one F atom + pristine monolayer graphene (free-standing) by r2SCAN+rVV10 (remark: bonds of the sheet break open; the atom probably desorbs more easily than it passes) -> zero-point correction to the barrier to pass through the sheet from where it lands 0.02 eV
one H atom on suspended monolayer hexagonal BN with a 21.8° tilt boundary composed of pentagon and heptagon rings that has B–B bonds, the defect, once relaxed, is different on its two sides, one of which is termed upper by r2SCAN+rVV10 (remark: the atom probably desorbs more easily than it passes) -> zero-point correction to the barrier to pass through the sheet from where it lands (from above) 0.06 eV
single H atom on free-standing 1H-WSe₂ (monolayer), two Se vacancies, one per face, at the shortest possible distance by r2SCAN+rVV10 (remark: only between two bound sites, not for getting free) -> zero-point correction to the barrier to pass through the sheet from where it lands 0.04 eV
one Se atom on free-standing monolayer h-BN with a single B vacancy whose 3 rim atoms are replaced by O by r2SCAN+rVV10 (remark: bonds of the sheet break open; the atom probably desorbs more easily than it passes) -> zero-point correction to the barrier to pass through the sheet from where it lands 0.01 eV
single fluorine atom on a suspended single-layer 1H-WS₂ membrane with one sulfur atom missing from its upper side by r2SCAN+rVV10 (remark: bonds of the sheet break open; the atom probably desorbs more easily than it passes) -> zero-point correction to the barrier to pass through the sheet from where it lands (from above) 0.00 eV